Calculated properties

CaLa₂O₆Zr (R3, rhombohedral); DFT-r2SCAN; rms displacement of Ca along c at 298 K 0.080 angstrom; u_rms of Ca perpendicular to c at 298 K 0.072 angstrom; rms displacement of La along c at 298 K 0.087 angstrom; u_rms of La perpendicular to c at 298 K 0.074 angstrom; rms displacement of Zr along c at 298 K 0.071 angstrom; u_rms of Zr perpendicular to c at 298 K 0.062 angstrom